DFT results

CsCl-type RuAl, pressure: 12 GPa | r2SCAN meta-GGA | DOS within ~0.2 eV of EF: 0.706 states/eV per atom | average electron speed at the Fermi level: 6.149 10⁵ m/s | melting temperature Tm: 3181 K [measured: RuAl (CsCl type, Pm-3m) at ambient pressure: melting point = 2300 K]
Cr3FeSi4 (R3, #146), (0001)-plane biaxial strain: +3.6% | DFT-LDA | DOS within ~0.2 eV of EF: 1.262 states/eV per atom | largest local spin magnetic moment μ_spin: 0.000 μB
InNaS (P4/mmm, #123) | DFT (PBE) | DOS within ~0.2 eV of EF: 0.329 states/eV per atom | average electron speed at the Fermi level: 6.023 10⁵ m/s | G_VRH: 13.40 GPa | VRH Young's modulus: 33.45 GPa | C11: 36.96 GPa | C12: 19.12 GPa
IrRuNi2Si4 (Pm, #6) | r2SCAN meta-GGA | DOS within ~0.2 eV of EF: 0.329 states/eV per atom
ZrNb2MoN4 (P3m1, #156) | WC | DOS within ~0.2 eV of EF: 0.323 states/eV per atom
Ru2Co3Ni3 (P-4m2, #115) | DFT (PBEsol) | DOS within ~0.2 eV of EF: 1.585 states/eV per atom | spin polarisation near the Fermi level: -6.49 %
CaPd2PAs (P4mm), on the lattice of SrPd2PAs | DFT (PBE) | DOS within ~0.2 eV of EF: 0.402 states/eV per atom
siderite (FeCO3) (R-3c) | r2SCAN meta-GGA | DOS within ~0.2 eV of EF: 0.823 states/eV per atom | spin polarisation near the Fermi level: -100 % | largest local spin magnetic moment μ_spin: 3.677 μB [measured: ordered moment = 5 μB (calcite type, for Fe, neutron diffraction)]
PbNi3SnS2 (R-3m, #166), (0001)-plane biaxial strain: +2.4% | DFT (PBE) | DOS within ~0.2 eV of EF: 0.511 states/eV per atom | energy relative to the unstrained structure: 5.143 meV atom⁻¹ | average in-plane normal stress (+ tensile, − compressive): 2.077 GPa
TaNbRu2 (P4/mmm), +3% biaxial strain in the (100) plane | DFT-LDA | DOS within ~0.2 eV of EF: 0.903 states/eV per atom
TaSi2C3 (I-4m2, #119) | r2SCAN meta-GGA | DOS within ~0.2 eV of EF: 0.359 states/eV per atom
ZrNbO4 (P4/mmm), +1.12% shear strain between [110] and [001] | DFT (PBE) | DOS within ~0.2 eV of EF: 0.721 states/eV per atom
La8S (P-62m, #189) | DFT (PBEsol) | DOS within ~0.2 eV of EF: 1.338 states/eV per atom
TiPtSe4 (C2/m, #12) | PBE+D3(BJ) (remark: doubtful) | DOS within ~0.2 eV of EF: 0.293 states/eV per atom
Pd2Ge (P63/mmc) | DFT (PBEsol) | DOS within ~0.2 eV of EF: 0.524 states/eV per atom
ZnSnPSb (Pmm2, #25) | DFT (PBE) (remark: doubtful) | DOS within ~0.2 eV of EF: 0.086 states/eV per atom
CoPt2Si6 (I4/mmm, #139) | PW91 | DOS within ~0.2 eV of EF: 0.167 states/eV per atom
AgInO3 (R3m, #160), in the CuInO3 lattice | DFT (PBEsol) | DOS within ~0.2 eV of EF: 0.340 states/eV per atom
TiNi2Al (Fm-3m) | PW91 | DOS within ~0.2 eV of EF: 0.868 states/eV per atom | average electron speed at the Fermi level: 3.071 10⁵ m/s
MnPtTe2 (Pmma, #51), +2% strain along the [100] axis, no transverse cell relaxation | vdW-DF-cx | DOS within ~0.2 eV of EF: 0.657 states/eV per atom | spin polarisation near the Fermi level: -19.15 % | largest local spin magnetic moment μ_spin: 3.307 μB
WMo2C3 (P-6m2) | r2SCAN meta-GGA | DOS within ~0.2 eV of EF: 0.180 states/eV per atom | G_VRH: 267.0 GPa | VRH Young's modulus: 647.9 GPa | C11: 674.0 GPa | C12: 228.2 GPa | C13: 169.1 GPa
HfWN2 (P-6m2), on the lattice of TiWN2 | r2SCAN meta-GGA | DOS within ~0.2 eV of EF: 0.172 states/eV per atom | average electron speed at the Fermi level: 3.149 10⁵ m/s
Mg2Co3Fe3C2 (P-4m2, #115) | DFT (PBEsol) | DOS within ~0.2 eV of EF: 0.791 states/eV per atom | spin polarisation near the Fermi level: -70.72 % | largest local spin magnetic moment μ_spin: 1.458 μB
AuCoAs (P-62m), at 2.5 GPa | DFT (PBE) | DOS within ~0.2 eV of EF: 0.967 states/eV per atom | spin polarisation near the Fermi level: -59.70 % | largest local spin magnetic moment μ_spin: 0.996 μB
LiCu5 (P6/mmm, #191) | DFT (PBEsol) | DOS within ~0.2 eV of EF: 0.297 states/eV per atom
ZrHf3C3Sn (P3m1, #156), pressure: 6 GPa | r2SCAN meta-GGA | DOS within ~0.2 eV of EF: 0.434 states/eV per atom
TiSi (Cmmm, #65), (001)-plane biaxial strain: -3% | DFT-LDA | DOS within ~0.2 eV of EF: 0.506 states/eV per atom
BiCoO3 (P4mm, #99), pressure: 6 GPa | DFT (PBE) (remark: doubtful) | DOS within ~0.2 eV of EF: 0.359 states/eV per atom
Hf2VSe6, two-dimensional crystal, under an in-plane biaxial strain of +0.5% | WC | DOS within ~0.2 eV of EF: 0.545 states/eV per atom | spin polarisation near the Fermi level: 84.64 % | largest local spin magnetic moment μ_spin: 1.215 μB
ReB2-type WB2 | DFT (PBE) | DOS within ~0.2 eV of EF: 0.121 states/eV per atom
AlMoC2 (R-3m, #166), pressure: 9 GPa | DFT (PBE) | DOS within ~0.2 eV of EF: 0.378 states/eV per atom | average electron speed at the Fermi level: 4.787 10⁵ m/s
WMoSi4 (C2/m, #12), -3% [001] uniaxial strain | DFT (PBEsol) | DOS within ~0.2 eV of EF: 0.105 states/eV per atom | energy relative to the unstrained structure: 15.13 meV atom⁻¹ | uniaxial tensile stress (negative in compression): -12.16 GPa